## tetragonal BaAcO2Br (#107)
HISS results
computed band gap: 4.74 eV